DFT results

Sr₄P [Pm3̄m] by r2SCAN+rVV10 → net spin moment 0.2 μB/atom
NaLiMnO₃ [C2/m] by r2SCAN+U → net spin moment 0.0 μB/atom
Sc₃Zn [Immm] by r²SCAN → net spin moment 0.0 μB/atom
Eu₃SbN [Pm3̄m] by r2SCAN+rVV10 → net spin moment 4.2 μB/atom
VBSe₃ [R3̄] by r2SCAN+rVV10 → net spin moment 0.2 μB/atom
AgCu(SeO₄)₂ [P1̄] by r²SCAN → net spin moment 0.0 μB/atom
Gd₂FeCoSi₂ [P4̄m2] by r²SCAN → net spin moment 2.4 μB/atom
gamma-LiV₂O₅ by r2SCAN+U → net spin moment 0.0 μB/atom
Fe₆NiP₄ [P6̄m2] by r²SCAN → net spin moment 0.0 μB/atom
Ba₄CaMo₃O₁₂ [Immm] by r2SCAN+U → net spin moment 0.0 μB/atom
Rb₂BaNpTe₄ [P2/m] by r2SCAN+rVV10 → net spin moment 0.0 μB/atom
Sr₃YFeO₆ [R3̄c] by r2SCAN+U → net spin moment 0.0 μB/atom
VFeSb [F4̄3m] by r²SCAN → net spin moment 0.0 μB/atom
Sc₅Hf [Amm2] by r²SCAN → net spin moment 0.4 μB/atom
Y₂N [P3̄m1] by r2SCAN+rVV10 → net spin moment 0.0 μB/atom
ordered V₂Ga₀.₅Al₀.₅N [P6̄m2] by r²SCAN → net spin moment 0.0 μB/atom
Ac2Ni2Se [R-3m] by r2SCAN+rVV10 → net spin moment 0.1 μB/atom
Hf8MnPd3 [P4/mmm] by r²SCAN → net spin moment 0.0 μB/atom
TiV3Ga2 [C2/m] by r²SCAN → net spin moment 0.0 μB/atom
NiZr₂Se₄ [C2/m] by r²SCAN → net spin moment 0.0 μB/atom
Fe4PdPt3 [Pmmm] by r²SCAN → net spin moment 1.8 μB/atom
TlMnTc₂O₈ [C2/m] by r²SCAN → net spin moment 0.3 μB/atom
La₅Pt₂In₄ [Pbam] by r²SCAN → net spin moment 0.0 μB/atom
GdCuSn [P6₃mc] by r²SCAN → net spin moment 0.0 μB/atom